First-principles data

1. a free-standing (001) film of 3 cation layers cut from polar orthorhombic (Pca21) HfO2, polar axis c, with 1 × (OH⁻ added on the positive face and H⁺ added on the negative face) per 26 Å² cell: LDA on r2SCAN+rVV10 geometries (remark: not checked against measurements) surface energy γ (mean of both faces, relative to the crystal and free H2O at 0 K) 1.36 J m⁻², relative energy ΔE taking the bulk m-phase (P21/c) and isolated H2O at 0 K as zero 787.6 meV per cation, relative energy of the parent bulk polymorph, referenced to bulk monoclinic P21/c 48.6 meV per cation, reaction energy ΔE per +/− charge pair deposited on the surfaces of the adsorbate-free slab, with H2O as reactant (negative if downhill) -3.909 eV
2. vacuum-separated ZrO2 (010) slab containing 6 cation planes and constructed from the antipolar orthorhombic structure (space group Pbca), indexed on a 10.1 × 5.3 × 5.1 Å cell, with 2 × (O replaced by 2 F) on each face per 51 Å² cell: one-shot HSE06 on r2SCAN+rVV10 orbitals and geometries (remark: not checked against measurements) surface energy γ (mean of both faces, relative to the crystal and free HF and H2O at 0 K) -0.14 J m⁻², energy with respect to the bulk monoclinic (P21/c) phase and isolated HF and H2O molecules at 0 K 17.7 meV per cation, relative energy of the parent bulk polymorph, referenced to bulk monoclinic P21/c 54.5 meV per cation, E(products) − E(reactants) per O replaced by 2 F when the clean slab reacts with HF and liberates H2O -2.690 eV, shift in bulk-based ionization potential from the bare-slab value (averaged over both surfaces) -0.61 eV